Simulation summary

[r²SCAN] gallium nitride (GaN) (P6₃mc), N-site Se at a c-type TSD, b = [0001], u = [0001], lowest-energy core of those found, linear defect density 1/(10.4 Å): shortest interatomic distance from Se in the bulk crystal (charge state +1) = 2.32 Å, net charge on the selenium atom from Löwdin population analysis, for the bulk defect with total charge +1 = 0.02 e